Simulation summary

PBE0-D3(BJ)//ωB97X-D3(BJ) gives gaseous In(EtCp)Me (name: (ethylcyclopentadienyl)(methyl)indium) (remark: not checked against measurements) a vertical ionization energy of 6.31 eV, an adiabatic ionization energy of 5.68 eV, a vertical electron affinity of 0.99 eV, an adiabatic electron affinity (the anion is rearranged) of 1.72 eV and an anion vertical detachment energy (the anion is rearranged) of 2.32 eV.
ωB97M-V//ωB97X-D3(BJ) gives gaseous Ru(NMe2) (name: (dimethylamido)ruthenium) (remark: not checked against measurements; not a one-electron transition, so may not be a spectrum's first strong band) a vertical ionization energy of 6.80 eV.
r²SCAN-D4//ωB97X-D3(BJ) gives gaseous Mo(cod) (name: (1,5-cyclooctadiene)molybdenum) (remark: not checked against measurements) a vertical ionization energy of 6.36 eV and a vertical electron affinity of 0.48 eV.
r²SCAN-D4//ωB97X-D3(BJ) gives gaseous Rh(NMe2)2 (name: bis(dimethylamido)rhodium) (remark: not checked against measurements) a vertical ionization energy of 6.64 eV and a vertical electron affinity of 0.93 eV.
B2GP-PLYP-D3(BJ)//ωB97X-D3(BJ) gives gaseous Y(iPr-fmd)2 (name: bis(N,N'-diisopropylformamidinato)yttrium) (remark: not checked against measurements) a vertical ionization energy of 4.36 eV and an adiabatic ionization energy of 3.92 eV.
CCSD(T)//ωB97X-D3(BJ) predicts that gaseous ZnMe(NMe2) (name: (dimethylamido)(methyl)zinc) (remark: not checked against measurements) has a vertical ionization energy of 7.63 eV.
B2GP-PLYP-D3(BJ)//ωB97X-D3(BJ) gives gaseous Sn(SH)4 (name: tetrakis(sulfanyl)tin) (remark: not checked against measurements) a vertical ionization energy of 9.70 eV, an adiabatic ionization energy of 8.93 eV, a vertical electron affinity of 0.43 eV, an adiabatic electron affinity of 1.53 eV and an anion vertical detachment energy of 2.69 eV.
ωB97M-V//ωB97X-D3(BJ) gives gaseous MoCp(NH2)2 (name: diamido(cyclopentadienyl)molybdenum) (remark: not checked against measurements; a ground state's spin is unsure) a vertical ionization energy of 6.34 eV, an adiabatic ionization energy of 5.99 eV, a vertical electron affinity of 0.30 eV, an adiabatic electron affinity of 0.47 eV and an anion vertical detachment energy of 0.49 eV.
ωB97M-V//ωB97X-D3(BJ) gives gaseous CO(OH)2 (name: carbonic acid) a vertical ionization energy of 11.60 eV and an adiabatic ionization energy of 11.07 eV.
B2GP-PLYP-D3(BJ)//ωB97X-D3(BJ) predicts that gaseous SiMe3(OtBu) (name: (tert-butoxy)trimethylsilane) (remark: not checked against measurements) has a vertical ionization energy of 9.62 eV and an adiabatic ionization energy of 8.95 eV.
ωB97M-V//ωB97X-D3(BJ) gives gaseous Al(iPr)Cl2 (name: dichloro(isopropyl)aluminium) a vertical ionization energy of 10.02 eV and an adiabatic ionization energy of 9.00 eV.
B2GP-PLYP-D3(BJ)//ωB97X-D3(BJ) gives gaseous Ir(acac)2 (name: bis(acetylacetonato)iridium) (remark: not checked against measurements) a vertical ionization energy of 7.09 eV, an adiabatic ionization energy of 6.95 eV, a vertical electron affinity of 1.31 eV, an adiabatic electron affinity of 1.30 eV and an anion vertical detachment energy of 1.40 eV.
PBE0-D3(BJ)//ωB97X-D3(BJ) gives gaseous GeCl4 (name: germanium tetrachloride) a vertical ionization energy of 11.54 eV.
CCSD(T)//ωB97X-D3(BJ) predicts that gaseous RuCpCl (name: chloro(cyclopentadienyl)ruthenium) (remark: not checked against measurements) has a vertical ionization energy of 8.03 eV, an adiabatic ionization energy of 7.86 eV and a vertical electron affinity of 0.52 eV.
r²SCAN-D4//ωB97X-D3(BJ) predicts that gaseous SnF4(NMe3) (name: tetrafluoro(trimethylamine)tin) (remark: not checked against measurements) has a vertical ionization energy of 10.89 eV, an adiabatic ionization energy (the cation is in loosely held pieces) of 8.74 eV, a vertical electron affinity of 0.19 eV, an adiabatic electron affinity of 1.48 eV and an anion vertical detachment energy of 2.79 eV.
ωB97M-V//ωB97X-D3(BJ) gives gaseous Zr(NMe2)4 (name: tetrakis(dimethylamido)zirconium (TDMAZ)) (remark: not checked against measurements) a vertical ionization energy of 7.52 eV and an adiabatic ionization energy of 6.79 eV.
B2GP-PLYP-D3(BJ)//ωB97X-D3(BJ) predicts that gaseous W(SiMe3)F5 (name: pentafluoro(trimethylsilyl)tungsten) (remark: not checked against measurements) has a vertical ionization energy of 9.72 eV, an adiabatic ionization energy (the cation is rearranged) of 6.84 eV, a vertical electron affinity of 1.93 eV, an adiabatic electron affinity of 2.61 eV and an anion vertical detachment energy of 3.30 eV.
ωB97M-V//ωB97X-D3(BJ) predicts that gaseous ScCl3 (name: scandium trichloride) (remark: not checked against measurements) has a vertical ionization energy of 11.67 eV, an adiabatic ionization energy of 10.93 eV, a vertical electron affinity of 1.62 eV, an adiabatic electron affinity of 1.92 eV and an anion vertical detachment energy of 2.20 eV.
B2GP-PLYP-D3(BJ)//ωB97X-D3(BJ) gives gaseous AlMe2(nBu) (name: butyldimethylaluminium) a vertical ionization energy of 9.02 eV and an adiabatic ionization energy of 8.11 eV.
ωB97M-V//ωB97X-D3(BJ) gives gaseous SiH2(SMe) (name: dihydrido(methanethiolato)silicon) (remark: not checked against measurements) a vertical ionization energy of 7.73 eV, an adiabatic ionization energy of 6.86 eV, a vertical electron affinity of 0.97 eV, an adiabatic electron affinity of 1.74 eV and an anion vertical detachment energy of 2.42 eV.
ωB97M-V//ωB97X-D3(BJ) gives gaseous GaH2(OH) (name: dihydrido(hydroxo)gallium) (remark: not checked against measurements) a vertical ionization energy of 11.21 eV, an adiabatic ionization energy of 10.43 eV, an adiabatic electron affinity of 0.11 eV and an anion vertical detachment energy of 0.93 eV.
CCSD(T)//ωB97X-D3(BJ) predicts that gaseous BCl3(NHMe2) (name: trichloro(dimethylamine)boron) (remark: not checked against measurements) has a vertical ionization energy of 10.39 eV and an adiabatic ionization energy (the cation is in loosely held pieces) of 9.36 eV.
B2GP-PLYP-D3(BJ)//ωB97X-D3(BJ) gives gaseous Ir(OMe)3 (name: trimethoxoiridium) (remark: not checked against measurements) a vertical ionization energy of 7.94 eV, an adiabatic ionization energy of 7.66 eV, a vertical electron affinity of 0.09 eV, an adiabatic electron affinity of 1.01 eV and an anion vertical detachment energy of 2.03 eV.
B2GP-PLYP-D3(BJ)//ωB97X-D3(BJ) gives gaseous CCl2Br2 (name: dibromodichloromethane) a vertical ionization energy of 10.45 eV.
ωB97M-V//ωB97X-D3(BJ) predicts that gaseous B2H6 (name: diborane) has a vertical ionization energy of 12.01 eV and an adiabatic ionization energy of 11.09 eV.
ωB97M-V//ωB97X-D3(BJ) gives gaseous InCl(OiPr) (name: chloro(isopropoxo)indium) (remark: not checked against measurements) a vertical ionization energy of 8.43 eV, a vertical electron affinity of 2.28 eV, an adiabatic electron affinity of 2.99 eV and an anion vertical detachment energy of 3.48 eV.
PBE0-D3(BJ)//ωB97X-D3(BJ) predicts that gaseous Ni(EtCp)F (name: (ethylcyclopentadienyl)fluoronickel) (remark: not checked against measurements) has a vertical ionization energy of 8.42 eV and an adiabatic ionization energy of 8.14 eV.
r²SCAN-D4//ωB97X-D3(BJ) gives gaseous Al(vinyl)Cl (name: chloro(vinyl)aluminium) (remark: not checked against measurements) a vertical ionization energy of 7.92 eV, an adiabatic ionization energy of 7.10 eV, a vertical electron affinity of 0.96 eV, an adiabatic electron affinity of 1.46 eV and an anion vertical detachment energy of 1.85 eV.
B2GP-PLYP-D3(BJ)//ωB97X-D3(BJ) gives gaseous RuCpCl(CO)2 (name: dicarbonylchloro(cyclopentadienyl)ruthenium) (remark: not checked against measurements) a vertical ionization energy of 8.26 eV, an adiabatic ionization energy of 8.01 eV, a vertical electron affinity of 0.24 eV, an adiabatic electron affinity of 1.13 eV and an anion vertical detachment energy of 1.84 eV.
PBE0-D3(BJ)//ωB97X-D3(BJ) gives gaseous Sn(allyl)Cl3 (name: (allyl)trichlorotin) (remark: not checked against measurements) a vertical ionization energy of 9.51 eV, an adiabatic ionization energy (the cation is rearranged) of 8.91 eV, a vertical electron affinity of 0.58 eV and an adiabatic electron affinity (the anion is in loosely held pieces) of 2.06 eV.
r²SCAN-D4//ωB97X-D3(BJ) predicts that gaseous NbF5(NH3) (name: amminepentafluoroniobium) (remark: not checked against measurements) has a vertical ionization energy of 12.53 eV, an adiabatic ionization energy (the cation is in loosely held pieces) of 10.35 eV, a vertical electron affinity of 0.51 eV, an adiabatic electron affinity of 0.97 eV and an anion vertical detachment energy of 1.53 eV.
r²SCAN-D4//ωB97X-D3(BJ) predicts that gaseous GeHF (name: fluorogermylene) (remark: this method's mean absolute error is over its lab check's limit) has a vertical ionization energy of 9.80 eV.